{"formula": "Ir2Au2Ga3Sn3", "sg": "Pm", "xc": "DFT-PBE", "DOS within ~0.2 eV of EF [states/eV per atom]": 0.277}
{"formula": "Mg2AsBr", "sg": "R-3m", "case": "at 10 GPa", "xc": "SCAN", "DOS within ~0.2 eV of EF [states/eV per atom]": 0.177, "mean carrier speed at the Fermi energy [10⁵ m/s]": 4.052}
{"formula": "Na6CSe", "sg": "P-6m2", "case": "on the lattice of Na6CTe", "xc": "DFT (LDA)", "DOS within ~0.2 eV of EF [states/eV per atom]": 0.223}
{"formula": "rock-salt TiN", "xc": "DFT-PBE", "DOS within ~0.2 eV of EF [states/eV per atom]": 0.428, "mean carrier speed at the Fermi energy [10⁵ m/s]": 6.969}
{"formula": "NaLiPd6", "sg": "C2/m", "case": "-2% biaxial strain in the (001) plane", "xc": "DFT-PBEsol", "DOS within ~0.2 eV of EF [states/eV per atom]": 1.196, "ΔE vs. the undeformed cell [meV per atom]": 6.280, "average in-plane normal stress (+ tensile, − compressive) [GPa]": -3.401}
{"formula": "VTi2Hf2N5", "sg": "C2/m", "case": "+2% biaxial strain in the (001) plane, other dimensions held", "xc": "DFT-PBE", "DOS within ~0.2 eV of EF [states/eV per atom]": 0.390}
{"formula": "CuTe", "case": "free-standing 2D crystal, +0.5% biaxial strain in its plane", "xc": "DFT (r2SCAN)", "DOS within ~0.2 eV of EF [states/eV per atom]": 0.311}
{"formula": "Sn2Se3Te", "sg": "P3m1", "xc": "optB88-vdW", "DOS within ~0.2 eV of EF [states/eV per atom]": 0.522}
{"formula": "HgSiCSe", "case": "sheet, +6% biaxial strain in its plane", "xc": "DFT-PBE", "DOS within ~0.2 eV of EF [states/eV per atom]": 0.343, "ΔE vs. the undeformed cell [meV per atom]": 64.12, "average in-plane stress σ2D (+ tensile, − compressive) [N/m]": 4.853}
{"formula": "CaNi2Ge2", "sg": "I4/mmm", "xc": "DFT (r2SCAN)", "DOS within ~0.2 eV of EF [states/eV per atom]": 0.582}
{"formula": "PdNi3Ge2Si2", "sg": "Pm", "case": "+0.75% biaxial strain in the (010) plane", "xc": "AM05", "DOS within ~0.2 eV of EF [states/eV per atom]": 0.310}
{"formula": "A15 Mo3Ge", "xc": "DFT (LDA)", "DOS within ~0.2 eV of EF [states/eV per atom]": 0.462}